1. TlMgKSiTe4 in I222, phosphorus-for-tellurium substitution (PTe), 1 in 16: DFT (PBEsol) substitutional energy 1.64 eV
2. YAuSi in P-62m, (10-10) surface, 18.0 Å film: TM (remark: doubtful: it includes the strain energy of another functional's geometry) surface energy σ 1.83 J m-2
3. Nb3TeCl7 in P-3m1: HISS theoretical band gap E_g 1.98 eV
4. WReO6 in Amm2: r2SCAN+rVV10 theoretical band gap E_g 0.00 eV
5. Si5GeSn4 in Imm2: DFT (PBEsol) (remark: doubtful: the k-points may have missed a band edge, or a crossing of bands) theoretical HOMO-LUMO energy gap ΔE_HL 0.063 eV
6. FeTi2Si2 in P4/mbm, (100) surface, 9.0 Å film: DFT (r2SCAN) (remark: doubtful) near-Fermi-level density of states (DOS, window half-width ≈ 0.2 eV) 0.613 states/eV per atom, spin polarization P close to the Fermi level -9.54 %, maximum local spin moment 2.622 μ_B
7. TaW4N5 in Cm: DFT (r2SCAN) a 4.971 Å, b-axis length 14.36 Å, unit-cell edge length c 2.885 Å
8. InSbTe3 in Pnma, atomically thin sheet, 3 layers: r2SCAN+D3(BJ) orientationally averaged effective hole mass (harmonic average) 0.395 m_e
9. Nb2ZrK3O9 in P-3m1: DFT (r2SCAN) near-Fermi-level density of states (DOS, window half-width ≈ 0.4 eV) 0.391 states/eV per atom
10. TaTi8 in I4/mmm, (110) face, 6.1 Å film: DFT (PBEsol) surface energy σ 1.77 J m-2
11. Pd4SrSi4, (100)-oriented film, about 8 Å thick (on the ordered crystal's own axes): DFT (r2SCAN) near-Fermi-level density of states (DOS, window half-width ≈ 0.2 eV) 0.255 states/eV per atom
12. AlFe5V4 in P4/mmm, (101) face, 11.1 Å film: PET-OMat-S (machine-learned potential) surface energy σ 2.80 J m-2
13. FeYSi in P4/nmm: BEEF-vdW near-Fermi-level density of states (DOS, window half-width ≈ 0.2 eV) 0.931 states/eV per atom
14. stannite-type SnZnCu2Se4, scandium-for-copper substitution (ScCu), 1 in 10: GAM (remark: doubtful: it includes the strain energy of another functional's geometry) substitutional energy -1.15 eV
15. Pd4Pt5FeMg4 in Cm, middle pair: DFT (r2SCAN) a 12.47 Å, b-axis length 8.051 Å, unit-cell edge length c 8.665 Å, minimum Fe–Fe separation 3.844 Å
16. Ga4Ag6Ca in P-6m2, tin-for-gallium substitution (SnGa) (9-fold site), 1 in 12: DFT (r2SCAN) near-Fermi-level density of states (DOS, window half-width ≈ 0.4 eV) 0.339 states/eV per atom